Computed values

With BLYP, we obtain for Ge substituting for Si (next to 4 Al, 2 In and 3 Mg) in MgInAl2Si2 (space group Pmn2_1) (1 in 8) (remark: doubtful: it includes the strain energy of another functional's geometry) a ΔE_sub of -0.21 eV.